Simulation summary

amorphous SiO2 surface with an OH density of 4.1 nm⁻², reaction O-H* + HfCp(NMe2)3 → O-Hf(C5H5)(NMe2)2* + HNMe2 (HfCp(NMe2)3 = (cyclopentadienyl)tris(dimethylamido)hafnium) at a full inhibitor layer of bis(dimethylamino)dimethylsilane (bound by SiMe2(NMe2)2 + H* → SiC4H12N* + C2H7N; 2.1 per nm²), in-plane cell area 1.45 nm² / ωB97M-V//r2SCAN+rVV10 (remark: not checked against measurements; an unconfirmed saddle; one patch of a glass that a learned potential made; the slab has a lower form) / transition-state energy (relative to the separated reactants): -0.56 eV / activation barrier (from the adsorbed state): 0.37 eV / shift of the transition-state energy by the inhibitor (inhibited less uninhibited surface, each at its best site): 1.15 eV